orthorhombic disilicon dinitride oxide (Cmc2$_{1}$, orthorhombic), H interstitial (H$_{i}$); the study of a defect (r2SCAN, against HSE06's band edges); defect's formation energy in mid-gap, under the growth that favours it 2.19 eV
tetragonal BeZnGe$_{2}$As$_{4}$ (I-42m, tetragonal), Ga interstitial (Ga$_{i}$); the study of a defect (r2SCAN, against HSE06's band edges); defect's formation energy in mid-gap, under the growth that favours it 2.91 eV; interstitial's formation energy in mid-gap, from its element 2.41 eV
monoclinic GeNb$_{2}$O$_{6}$ (C2/c, monoclinic), N-on-O substitution (N$_{O}$); the study of a defect (r2SCAN, against HSE06's band edges); defect's formation energy in mid-gap, under the growth that favours it 1.97 eV
rhombohedral scandia (R-3c, rhombohedral), Cl interstitial (Cl$_{i}$); the study of a defect (r2SCAN, against HSE06's band edges); defect's formation energy in mid-gap, under the growth that favours it 4.88 eV; interstitial's formation energy in mid-gap, from its element 3.68 eV
rhombohedral Bi$_{3}$ScS$_{6}$ (R-3, rhombohedral), Sr-on-Bi substitution (Sr$_{Bi}$); the study of a defect (r2SCAN, against HSE06's band edges); defect's formation energy in mid-gap, under the growth that favours it 0.21 eV
rhombohedral ordered MgSe$_{0.75}$S$_{0.25}$ (R3m, rhombohedral), Si-on-S substitution (Si$_{S}$); the study of a defect (r2SCAN+rVV10, against HSE06's band edges); defect's formation energy in mid-gap, under the growth that favours it 2.72 eV
RhSe2Cl7 (P21/c), Mg on Rh's site; the study of a defect (r2SCAN+rVV10, against HSE06's band edges); defect's formation energy in mid-gap, under the growth that favours it 1.72 eV
Al8SbAs7 (F-43m), Cd on Al's site; the study of a defect (r2SCAN, against HSE06's band edges, with one trapped carrier's self-interaction removed); defect's formation energy in mid-gap, under the growth that favours it 1.06 eV; defect's formation energy in mid-gap on its cheapest site, under the growth that favours it 0.75 eV
triclinic MgC$_{20}$N$_{2}$F$_{28}$ (P-1, triclinic), Ag-on-Mg substitution (Ag$_{Mg}$); the study of a defect (r2SCAN+rVV10, against HSE06's band edges); defect's formation energy in mid-gap, under the growth that favours it -2.64 eV
orthorhombic La$_{2}$NHCl$_{2}$ (Ibam, orthorhombic), O-on-H substitution (O$_{H}$); the study of a defect (r2SCAN, against HSE06's band edges); defect's formation energy in mid-gap, under the growth that favours it 0.22 eV
orthorhombic Pb$_{3}$ZrTi$_{2}$O$_{9}$ (Pmm2, orthorhombic), N-on-O substitution (N$_{O}$); the study of a defect (r2SCAN, against HSE06's band edges); defect's formation energy in mid-gap, under the growth that favours it 2.52 eV
Mg3CdS4 (P-43m), Li on Mg's site; the study of a defect (r2SCAN, against HSE06's band edges, with one trapped carrier's self-interaction removed); defect's formation energy in mid-gap, under the growth that favours it 0.36 eV